Computed values

p(2×1)-O/Mo(110) (0.5 ML, threefold hollow), surface Mo atom (bonded to 2 O and 10 Mo, and to O of the adsorbate; 1.1 Å below the adsorbate-free surface's top heavy atom) beside intact adsorbed AlMe2(OiPr), coverage 0.89 per nm²
functional: r²SCAN+rVV10
remark: at best metastable, as a reacted form is lower
shortest Mo-O bond distance: 2.04 Å
max. Mo-O bond distance: 2.17 Å
smallest bond length d(Mo–Mo): 2.56 Å
upper end of the Mo–Mo bond-length range: 3.20 Å
Mo–O bond length to the adsorbate: 2.29 Å